DFT results

| Formula | Space group | Case | Method | Remark | Formation energy [eV per atom] |
|---|---|---|---|---|---|
| kermesite (Sb2OS2) | P-1, triclinic | - | r²SCAN | doubtful: it includes the strain energy of another functional's geometry | -0.70 |
| AuAgSn2 | P2_1/m, monoclinic | - | PET-OMat-S (machine-learned potential) | - | -0.08 |
| Y2Pt4AgAl3 | P-4m2, tetragonal | - | GGA-PBEsol | - | -0.96 |
| CaAgF4 | I4/mcm, tetragonal | - | GGA-PBEsol | - | -2.52 |
| MnRhCoGe | F-43m | - | optB86b-vdW | - | -0.28 |
| CuAgCd4Ga2Se8 | Pm | - | PET-OMAD-S+D3(BJ) (machine-learned potential) | - | -0.41 |
| Mn4Rh4CoIr3Si4 | P-43m, cubic | - | PET-OMat-S (machine-learned potential) | - | -0.48 |
| LaAgSeSO8 | P3m1, trigonal | - | HSE | - | -1.61 |
| Rb5Hg19 | I4/m | - | GGA-PBEsol | - | -0.22 |
| ScTiIr | Pnma | - | LDA | doubtful: it includes the strain energy of another functional's geometry | -0.76 |
| LaScTi2O6 | R3 | - | LDA | doubtful: it includes the strain energy of another functional's geometry | -3.49 |
| Zr2TiPdTe8 | Pm, monoclinic | 2D form, layer count 1 | r²SCAN | doubtful: it includes the strain energy of another functional's geometry | -0.76 |
| Hf6AlAs2 | P-62m, hexagonal | - | r²SCAN+SOC | doubtful: it includes the strain energy of another functional's geometry | -0.70 |
| TiP2O6F2 | P-3m1, trigonal | 2D form, layer count 1 | rVV10 | - | -2.61 |
| PtZn8 | I4/mmm, tetragonal | - | r²SCAN+D3(BJ)+SOC | doubtful: it includes the strain energy of another functional's geometry | -0.15 |
| Hf3TaPt4Si4 | Pm, monoclinic | - | r²SCAN | - | -1.06 |
| MgSc5Pt4 | P4/mmm, tetragonal | - | r²SCAN | - | -1.09 |
| CdHgZn6Te7Se | Cm, monoclinic | - | MACE-MPA-0 (machine-learned potential) | - | -0.46 |
| CaZn4Al2 | I4/mmm, tetragonal | - | vdW-DF3-opt2 | doubtful: it includes the strain energy of another functional's geometry | -0.16 |
| MgBeSi2As4 | I-4, tetragonal | - | r²SCAN | - | -0.32 |
| Co2InSn2Pb | Cmmm, orthorhombic | - | SevenNet-l3i5 (machine-learned potential) | - | 0.01 |
| Ba3Ru4Ga4 | I-43m, cubic | - | SG4 | - | -0.20 |
| wolframite-type GaTaO4 | - | - | r²SCAN+rVV10 | - | -2.75 |
| TaAs | P6_3/mmc, hexagonal | - | HSE | doubtful: it includes the strain energy of another functional's geometry | -0.61 |